Computed values

LAK on r²SCAN geometries gives an O atom (neighbours Ga at 1.82 Å (which has 4 O), Zn at 1.91 Å (4 O), Ga at 1.92 Å (4 O); 2.49 Å from the defect) at interstitial H (charge -1; as H on metal; nearest metals Zn at 1.7 Å, Ga at 1.8 Å, Ga at 3.0 Å, Zn at 3.3 Å and Ga at 3.3 Å) in amorphous phase of InGaZnO$_4$ (3 K/ps quench) (remark: such values missed their lab check; a learned potential made the glass; usually not the lowest form at this charge; includes a lasting rearrangement of the glass) a quadrupole coupling C_Q of ¹⁷O of 5.42 MHz and a field-gradient asymmetry η of 0.60.